First-principles data

1. one-electron reduction of aqueous [WOF4(OH)]⁻ to [WOF4(OH)]²⁻: PBE0-D3(BJ)/SMD//B3LYP-D4 with no outer waters and a literature proton hydration energy (remark: the same calculation in ωB97M-V/SMD missed its lab check; the method's mean absolute error on like measurements is 0.38 V) standard electrode potential vs SHE -0.77 V